{"formula": "α-Al2O3", "sg": "R-3c", "case": "Ta on Al's site, charge +1, spin 1/2, about C1 symmetry, nucleus: Al with 6 O at 1.84 to 1.98 Å, 3.29 Å from the atom with the most spin", "xc": "HSE06 hybrid DFT", "remark": "the isotropic part lacks core polarization", "aluminum-27 A-tensor principal value closest to zero [MHz]": 20.7, "principal ²⁷Al hyperfine coupling of second-largest magnitude [MHz]": 21.3, "principal ²⁷Al hyperfine coupling of largest magnitude [MHz]": 25.0}